Calculated properties

Compound; Space group; Method; Remark; Result
KCaSb; #129; mBJ; -; electron effective mass 0.87 m_e
Ni₂In; #227; GGA-PBEsol; -; bulk modulus 158 GPa
LaIrSiN; P4/nmm; OFR2; -; density of states within about 0.2 eV of the Fermi level 0.310 states/eV per atom
Sr4SeTe3; Cmmm; HSE; without LO-TO splitting; highest zone-center phonon 158 cm-1